r2SCAN meta-GGA gives SiAsH [P3m1, No. 156] a m_e* of 0.28 m_0.
r2SCAN meta-GGA predicts that BaIn₂W₂O₈ [R3̄m, No. 166] has a m_e* of 1.39 m_0.
r2SCAN+rVV10 gives vacancy-ordered double perovskite Rb₂ZrCl₆ a m_e* of 2.31 m_0.
r2SCAN meta-GGA gives CdGa₂O₄ spinel a m_e* of 0.24 m_0.
r2SCAN+rVV10 predicts that HgScAsI₂ [P3m1, No. 156] has a m_e* of 0.87 m_0.
r2SCAN+rVV10 gives cinnabar-type HgSe [P3₂21, No. 154] a m_e* of 0.49 m_0. In experiments on HgSe (zinc blende, F-43m), the electron mass is 0.03 m_e.
r2SCAN+D4 gives LuSeBr [Pmmn] a m_e* of 0.72 m_0.
r2SCAN+rVV10 predicts that AlAsSe₃ [Cmc2₁, No. 36] has a m_e* of 0.40 m_0.
r2SCAN meta-GGA gives TlCrO3 [Pnma] a m_e* of 0.48 m_0.
r2SCAN meta-GGA predicts that Sc2CBr2 [P-3m1] has a m_e* of 0.59 m_0.
r2SCAN meta-GGA predicts that Sr2GaTaO6 [Fm-3m] has a m_e* of 1.45 m_0.
r2SCAN meta-GGA predicts that CaGaAlO₄ [Imma, No. 74] has a m_e* of 0.36 m_0.
r2SCAN meta-GGA gives BiAlTeO₆ [Pna2₁, No. 33] a m_e* of 1.28 m_0.
r2SCAN+rVV10 predicts that CsSbCl6 [R-3] has a m_e* of 2.10 m_0.
r2SCAN meta-GGA predicts that beta-Lu₂Si₂O₇ has a m_e* of 0.49 m_0.
r2SCAN+D4 predicts that ArAs₂ [P6₃/mmc, No. 194] has a m_e* of 0.34 m_0.